DFT results

crystal  case  theory  remark  result
reaction Mo((CH3)3CN)2(N(CH3)2)* → Mo((CH3)3CN)(N(CH3)2)* + (CH3)3CN* on Mo(321)  -  rev-vdW-DF2  this method missed its lab check  activation barrier from the adsorbed reactant 0.44 eV
the reaction Al(C2H5)2Br* → Al(C2H5)2* + Br* on Al-terminated Al3Ta(110)  -  rev-vdW-DF2  this method missed its lab check  activation barrier from the adsorbed reactant 0.40 eV; energy of the transition state relative to the gas-phase reactant -1.35 eV
the reaction PH2* → PH* + H* on Si-terminated PtSi(011) (axes b < a < c)  -  optB88-vdW//rev-vdW-DF2  the same calculation in rev-vdW-DF2 missed its lab check; the barrier may be too low, as DFT didn't follow the whole path  activation barrier from the adsorbed reactant 0.89 eV
CH2C(CH)CCH_ads → CH2C(C)CCH_ads + H_ads step on the Ru/Si-terminated surface of CsCl-type RuSi(110)  -  optB88-vdW//rev-vdW-DF2  the same calculation in rev-vdW-DF2 missed its lab check; the surface itself rearranges  activation barrier from the adsorbed reactant 1.10 eV
elementary step CHNC(CH3)NC* + * → CH3C(N)NC* + CH* on Ir(111)  -  r2SCAN+rVV10//rev-vdW-DF2  the same calculation in rev-vdW-DF2 missed its lab check  activation barrier from the adsorbed reactant 1.55 eV
dissociation of adsorbed SiH4 into adsorbed SiH3 and H on the Ni/Si-terminated NiSi(111) surface  -  RPBE//rev-vdW-DF2  the saddle is mainly another motion than the bond's breaking; the reactant is unbound in this method, so this means little  activation barrier from the adsorbed reactant 0.25 eV
Ru–CH3C(CH)C(CH2)CH3 bond cleavage in Ru(CH3C(CH)C(CH2)CH3)(CO)3*, yielding Ru(CO)3* and CH3C(CH)C(CH2)CH3*, on Ru(0001)  -  rev-vdW-DF2  this method missed its lab check  activation barrier from the adsorbed reactant 0.07 eV
reaction C6H6* → cyclo[CCHCHCHCHCH]* + H* on Si-terminated tetragonal MoSi2(112) precovered with 16.9 Si per nm²  1.24 nm² cell  rev-vdW-DF2  this method missed its lab check on clean surfaces' barriers; the surface itself rearranges; the layer rearranges into a lower form than its reference; the layer has a lower arrangement that the search missed; counts from the reactant's rearranged layer; the top may be too high, as its layer is in a higher form than the reactant's  activation barrier from the adsorbed reactant 1.43 eV; reverse activation barrier from the separately adsorbed products 2.17 eV
the reaction SiHCl2* → SiCl2* + H* on Si/Ti-terminated Ti5Si3(0001)  -  optB88-vdW//rev-vdW-DF2  the same calculation in rev-vdW-DF2 missed its lab check; the program warned about an electronic state  activation barrier from the adsorbed reactant 0.25 eV
the reaction Al(CH3)Cl2* → Al(CH3)Cl* + Cl* on Ni(111)  -  optB88-vdW//rev-vdW-DF2  the same calculation in rev-vdW-DF2 missed its lab check; a bond is so stretched that an adsorbate may be little more than its pieces  activation barrier from the adsorbed reactant 0.01 eV
reaction Co(Cp)* → Co* + (Cp)* on Al/Co-terminated CoAl(110)  -  r2SCAN+rVV10//rev-vdW-DF2  the same calculation in rev-vdW-DF2 missed its lab check; the energy of spin polarization is rev-vdW-DF2's; may be too high, as its change with spin is borrowed; a much lower path may exist; DFT didn't follow the whole path; the slab's lower magnetic state isn't used  activation barrier from the adsorbed reactant 1.48 eV
cleavage of adsorbed HCHO into adsorbed CH2 and one O adatom on the Si-terminated (021) face of TiSi2 in the C49 structure (lattice constants ordered a < c < b)  -  rev-vdW-DF2  this method missed its lab check; the surface itself rearranges  activation barrier from the adsorbed reactant 0.56 eV
reaction Cu(acac)* → Cu* + acac* on Cu(111)  acac: acetylacetonate  RPBE//rev-vdW-DF2  -  activation barrier from the adsorbed reactant 1.08 eV
the reaction Ta(NH2)Cp(CO)* → TaCp(NH)(CO)* + H* on N-terminated ε-TaN(10-11)  -  RPBE//rev-vdW-DF2  -  activation barrier from the adsorbed reactant 1.14 eV
BH2(a) → BH(a) + H(a) on the Rh(111) facet  -  rev-vdW-DF2  this method missed its lab check  activation barrier from the adsorbed reactant 0.01 eV
the reaction Ti(CH3CH(CH3)O)4* → Ti(CH3CH(CH3)O)3(CH3C(CH3)O)* + H* on Al-terminated Al3Ti(110)  -  optB88-vdW//rev-vdW-DF2  the same calculation in rev-vdW-DF2 missed its lab check  activation barrier from the adsorbed reactant 1.74 eV; energy of the transition state relative to the gas-phase reactant -1.73 eV